Calculated properties

In the lab, unstrained CsH2PO4 (P21/m) shows a refractive index of 1.508 (at 589 nm, least principal value, optical microscopy). Calculations on monoclinic cesium dihydrogen phosphate (#11) (-3% uniaxial strain parallel to [001]) with r2SCAN meta-GGA yield a frequency of the lowest Γ-point optical mode (negative values denote imaginary frequencies) of -762.1 1/cm, a mean high-frequency relative permittivity of 2.352 and a directionally averaged long-wavelength refractive index of 1.534.
With DFT (PBEsol), we obtain for SiGe₇ (#215) (biaxially strained by -1% in the (110) plane) a frequency of the lowest Γ-point optical mode (negative values denote imaginary frequencies) of 67.64 1/cm.
With DFT (PBE), we obtain for TiMoN₂ (#187) a frequency of the lowest Γ-point optical mode (negative values denote imaginary frequencies) of 233.3 1/cm.
With PET-OMAD-S (machine-learned potential), we obtain for Ga₅PSb₄ (#123) (remark: doubtful: it relaxed to a cell whose proportions differ from the given one's by over 8%) a frequency of the lowest Γ-point optical mode (negative values denote imaginary frequencies) of -66.91 1/cm.
With GFN1-xTB (tight binding), we obtain for TiO₂ (titanium dioxide) (#154) (biaxially strained by -1.6% in the (0001) plane) a frequency of the lowest Γ-point optical mode (negative values denote imaginary frequencies) of 20.29 1/cm.
Calculations on Al₆PAs₅ (#156) with PET-OMat-S (machine-learned potential) yield a frequency of the lowest Γ-point optical mode (negative values denote imaginary frequencies) of 46.73 1/cm.
Calculations on RuCoInAl (#99) with MACE-MPA-0 (machine-learned potential) yield a frequency of the lowest Γ-point optical mode (negative values denote imaginary frequencies) of 132.5 1/cm.
Calculations on Al₃P₂As (#156) (+1.5% uniaxial strain parallel to [0001]) with DFT (PBEsol) yield a frequency of the lowest Γ-point optical mode (negative values denote imaginary frequencies) of 75.59 1/cm.
Calculations on chalcopyrite ZnSiAs2 (I-42d) (-2% biaxial strain in the (001) plane) with DFT (PBEsol) yield a frequency of the lowest Γ-point optical mode (negative values denote imaginary frequencies) of 68.55 1/cm.
Calculations on ZrTiSi₂ (#47) with DFT (PBEsol) yield a frequency of the lowest Γ-point optical mode (negative values denote imaginary frequencies) of 66.87 1/cm.
Calculations on SnGe₃Si₂Sb₈ (#6) with MACE-MPA-0 (machine-learned potential) yield a frequency of the lowest Γ-point optical mode (negative values denote imaginary frequencies) of -37.82 1/cm.
Calculations on Pb₂Hg₃S₄Se (#44) with PET-OMat-S (machine-learned potential) yield a frequency of the lowest Γ-point optical mode (negative values denote imaginary frequencies) of -30.13 1/cm.
With DFT (PBE), we obtain for GaBiO₃ (#167) a frequency of the lowest Γ-point optical mode (negative values denote imaginary frequencies) of -144.4 1/cm.
Calculations on HgAlW₂O₈ (#15) with PET-MAD-S 1.6 (machine-learned potential) yield a frequency of the lowest Γ-point optical mode (negative values denote imaginary frequencies) of 54.19 1/cm.
Calculations on HfO2 (P42/nmc) (+3% shear strain between [100] and [001]) with PET-OMAD-S (machine-learned potential) yield a frequency of the lowest Γ-point optical mode (negative values denote imaginary frequencies) of 90.18 1/cm.
Calculations on a 2D sheet of ZrNCl (zirconium nitride chloride) (ε_biax = +1.2% in plane) with WC yield a frequency of the lowest Γ-point optical mode (negative values denote imaginary frequencies) of 68.09 1/cm.